Calculated properties

Q: What does hybrid DFT (HSE06) give for an interstitial copper atom (Cu$_{i}$) in α-aluminum fluoride?
A: The nearest-neighbour Cu–F distance, charge state +2 is 1.94 Å, the nearest-neighbour Cu–F distance, charge state +1 is 2.08 Å, the nearest-neighbour Cu–F distance, charge state 0 is 2.25 Å and the nearest-neighbour Cu–F distance, charge state -1 is 2.29 Å.